How well do first-principles methods describe Lu2MnSe4 spinel?

Lattice constant a
- calculated, DFT-PBEsol: 11.26 Å
- expt.: 11.4 Å (spinel)